According to r2SCAN, BaMnTeO6 (space group No. 149) has an enthalpy of formation of -2.03 eV/atom.
At the r2SCAN level, Cu3AlSe4 (space group No. 121) shows an enthalpy of formation of -0.48 eV/atom.
According to r2SCAN, YHf3Ir2 (space group Pmc21) has an enthalpy of formation of -0.81 eV/atom.
At the r2SCAN+U level, natisite-type Li2TiGeO5 shows an enthalpy of formation of -2.57 eV/atom.
At the HSE06 level, Tb7Cu2Te2 (space group No. 44) shows an enthalpy of formation of -0.66 eV/atom.
At the r2SCAN level, SrPdGa3 (space group Cmcm) shows an enthalpy of formation of -0.66 eV/atom.
According to r2SCAN+rVV10, Bi2Si3O9 (space group No. 176) has an enthalpy of formation of -2.49 eV/atom.
According to r2SCAN, Na2CdIn (space group No. 51) has an enthalpy of formation of -0.20 eV/atom.
At the r2SCAN+rVV10 level, BeSnSb2 (space group I-42d) shows an enthalpy of formation of -0.03 eV/atom.
At the r2SCAN+rVV10 level, AlGeSe3 (space group P-31m) shows an enthalpy of formation of -0.62 eV/atom.
According to r2SCAN, Cu2Ag7 (space group I4/mmm) has an enthalpy of formation of 0.04 eV/atom.
According to r2SCAN+rVV10, Pd5Cd3 (space group No. 139) has an enthalpy of formation of -0.40 eV/atom.